Computed values

Formula & Space group & experiment & Theory & Result \\
\hline
C$_{13}$H$_6$F$_4$O$_4$Te & #19 & - & rVV10 & ρ$_{calc}$ 2.265 g cm⁻³; ⟨d$_{NN}$⟩ 1.293 Å; lattice constant b 7.379 Å; length of lattice vector c 26.88 Å; avg. NN distance at the Te site (2 neighbors) 2.085 Å \\
Mg$_4$HgSe$_5$ & #139 & - & r2SCAN & ρ$_{calc}$ 5.399 g cm⁻³; ⟨d$_{NN}$⟩ 2.727 Å; lattice parameter a 3.891 Å; length of lattice vector c 28.14 Å; avg. NN distance at the Mg site (6 neighbors) 2.760 Å \\
Li$_9$NTe$_3$ & #221 & - & HSE06 & ρ$_{calc}$ 3.446 g cm⁻³; ⟨d$_{NN}$⟩ 2.357 Å; lattice parameter a 6.049 Å; avg. NN distance at the Te site (10 neighbors) 2.862 Å \\
silver gallium selenide (AgGaSe$_2$) & #31 & AgGaSe2 (I-42d): density = 5.71 g/cm³ (single crystal) & r2SCAN & ρ$_{calc}$ 5.522 g cm⁻³; ⟨d$_{NN}$⟩ 2.422 Å \\
hafnium ditelluride (HfTe$_2$) & #186 & - & r²SCAN+D3(BJ) & ρ$_{calc}$ 7.690 g cm⁻³; ⟨d$_{NN}$⟩ 2.878 Å; lattice parameter a 3.968 Å; avg. NN distance at the Hf site (6 neighbors) 2.879 Å \\
Ag$_5$Mg$_3$ & #12 & - & r2SCAN & ρ$_{calc}$ 7.147 g cm⁻³; ⟨d$_{NN}$⟩ 2.866 Å; lattice parameter a 9.280 Å; lattice constant b 4.000 Å; length of lattice vector c 8.553 Å; lattice parameter β (conventional cell) 116.3 ° \\
MgCo$_4$Zn$_3$ & #123 & - & r2SCAN & ρ$_{calc}$ 7.535 g cm⁻³; ⟨d$_{NN}$⟩ 2.542 Å; lattice parameter a 3.595 Å; length of lattice vector c 7.781 Å; avg. NN distance at the Co site (12 neighbors) 2.613 Å \\
GaAlSb2 & Cm & - & r2SCAN & ρ$_{calc}$ 4.833 g cm⁻³; ⟨d$_{NN}$⟩ 2.661 Å; lattice parameter a 16.17 Å; lattice constant b 4.346 Å; length of lattice vector c 10.38 Å; lattice parameter β (conventional cell) 105.9 ° \\